According to r²SCAN+rVV10//PBE0-D3(BJ), the gas-phase reaction Al(CH3CH(CH2)CH3)2Cp → AlH(CH3CH(CH2)CH3)Cp + CH3C(CH2)CH3 (remark: the same calculation in ωB97M-V missed its lab check) has a molar enthalpy of reaction at 298 K of 104.9 kJ/mol. According to HISS, Li on Hf's site in monoclinic HfO2 (space group P21/c) (net spin 1 μB at charge 0 and 0 μB at charge -1) (remark: the host also self-traps holes; such values missed their lab check) has a vertical photoluminescence energy for hole capture at charge -1 of 0.31 eV and a vertical photoionization energy for hole emission from charge state 0 of 3.73 eV.